Simulation summary

rev-vdW-DF2 predicts that Si3H8 adsorbed on Si-terminated PtSi(011) (axes b < a < c) precovered with 4.4 PF3 per nm² (1.58 nm² cell) (remark: the layer has a lower arrangement that the search missed; the search may have missed a lower arrangement of the layer) has a d<sub>max</sub>(Si-H) within the adsorbate of 1.51 Å and a length of the longest Si-Si bond within the adsorbed species of 2.35 Å.
rev-vdW-DF2 predicts that SiH<sub>4</sub> on Si-terminated tetragonal MoSi<sub>2</sub>(112) with 8.1 preadsorbed Cl atoms per nm² (in-plane cell area 1.24 nm²) (remark: the surface itself rearranges; the layer has a lower arrangement that the search missed; may include a further rebuilding of the surface) has a d<sub>max</sub>(Si-H) within the adsorbate of 1.50 Å.